Calculated properties

crystal	theory	surface energy per unit area [J m⁻²]
O3-NaVO2 (10-14)	r2SCAN	0.92